First-principles data

When layered hexagonal (held flat) Al0.67Sc0.33N with compensating vacancies on 4.17% of the cation sites and compensating vacancies on 4.17% of the N sites (unstressed, disorder represented by a single Al30Sc16N46 quasirandom cell) is calculated with r²SCAN+rVV10, the volume per cation is 21.89 Å³ and the c-to-a ratio is 1.243.